Computed values

DFT (PBEsol) predicts that BaHg2In6 (P4/mmm, tetragonal) has a cell volume per atom of 27.1 Å3/atom.
r2SCAN+rVV10 gives LaPS4 (I41/acd) a cell volume per atom of 24.6 Å3/atom.
r2SCAN meta-GGA predicts that Lu3SiC (Pm-3m) has a cell volume per atom of 19.9 Å3/atom.
r2SCAN+rVV10 predicts that SrCd2SbP (P21/m, monoclinic) has a cell volume per atom of 26.8 Å3/atom.